DFT results

When BiRb2SbO4 (space group C2, monoclinic) (under uniaxial strain of -3% in the [100] direction) is calculated with PBEsol, the energy relative to the unstrained cell is 2.086 meV/atom and the uniaxial stress, positive in tension is -1.066 GPa.
When GaIn4AsSb4 (space group Imm2, orthorhombic) ((001) biaxial strain, ε = +2.4%) is calculated with r2SCAN, the energy relative to the unstrained cell is 7.475 meV/atom and the mean in-plane stress, positive in tension is 1.503 GPa.
When AlGa3N4 (space group I-42m, tetragonal) ((001) biaxial strain, ε = -1.2%) is calculated with PET-MAD-S 1.6 (machine-learned potential), the energy relative to the unstrained cell is 2.851 meV/atom and the mean in-plane stress, positive in tension is -3.470 GPa.
We ran SevenNet-0 (machine-learned potential) on NiVBaP2 (space group I-4m2, tetragonal) ((110) biaxial strain, ε = +0.8%) and found that its energy relative to the unstrained cell is 1.088 meV/atom and its mean in-plane stress, positive in tension is 1.105 GPa.
When MgCN2 (magnesium carbodiimide) (space group R-3m, rhombohedral) ((0001) biaxial strain, ε = -1%) is calculated with MACE-MPA-0 (machine-learned potential), the energy relative to the unstrained cell is 1.631 meV/atom and the mean in-plane stress, positive in tension is -2.301 GPa.
We ran SevenNet-l3i5 (machine-learned potential) on Mo2Si3C5 (space group R3m, rhombohedral) (-1.5% strain along the [0001] axis, no transverse cell relaxation) and found that its energy relative to the unstrained cell is 3.409 meV/atom and its uniaxial stress, positive in tension is -6.526 GPa.
We ran B3LYP on PdKCsGe2 (space group P-6m2, hexagonal) ((10-10) biaxial strain, ε = +2%) and found that its energy relative to the unstrained cell is 6.976 meV/atom and its mean in-plane stress, positive in tension is 1.168 GPa.
When TaNO (space group I4_1md, tetragonal) ((001) in-plane biaxial strain of -4.5%, no out-of-plane cell relaxation) is calculated with r2SCAN, the energy relative to the unstrained cell is 114.6 meV/atom and the mean in-plane stress, positive in tension is -33.41 GPa.
When C40 CrSi2 (space group P6222) (-2.4% uniaxial strain along [0001]) is calculated with MS1, the energy relative to the unstrained cell is 8.863 meV/atom and the uniaxial stress, positive in tension is -10.37 GPa.
When GaO (gallium(II) oxide) (space group Imm2, orthorhombic) (+1% strain along the [010] axis, no transverse cell relaxation) is calculated with vdW-DF3-opt1, the energy relative to the unstrained cell is 0.125 meV/atom and the uniaxial stress, positive in tension is 0.986 GPa.
We ran SOGGA on Al2GaBN4 (space group I-4, tetragonal) ((001) in-plane biaxial strain of -3%, no out-of-plane cell relaxation) and found that its energy relative to the unstrained cell is 29.67 meV/atom and its mean in-plane stress, positive in tension is -17.82 GPa.
When Cd2SSe (space group R3m, rhombohedral) ((0001) biaxial strain, ε = -1.5%) is calculated with PET-OMat-S (machine-learned potential), the energy relative to the unstrained cell is 3.413 meV/atom and the mean in-plane stress, positive in tension is -1.319 GPa.
When RuMgO4 (space group Pnc2, orthorhombic) ((001) in-plane biaxial strain of +1.6%, no out-of-plane cell relaxation) is calculated with SevenNet-0 (machine-learned potential), the energy relative to the unstrained cell is 3.927 meV/atom and the mean in-plane stress, positive in tension is 3.446 GPa.
We ran LDA on Ge2SeTe (space group R3m, rhombohedral) (under uniaxial strain of -1.5% in the [1-100] direction) and found that its energy relative to the unstrained cell is 1.176 meV/atom and its uniaxial stress, positive in tension is -0.972 GPa.
We ran PET-MAD-S 1.6+D3(BJ) (machine-learned potential) on MgRaPH (space group P3m1, trigonal) ((0001) biaxial strain, ε = -0.5%) and found that its energy relative to the unstrained cell is 0.270 meV/atom and its mean in-plane stress, positive in tension is -0.387 GPa.
We ran rVV10 on HgO (mercury monoxide) (space group P3_221, trigonal) (under uniaxial strain of +1.6% in the [0001] direction) and found that its energy relative to the unstrained cell is 0.651 meV/atom and its uniaxial stress, positive in tension is 0.774 GPa.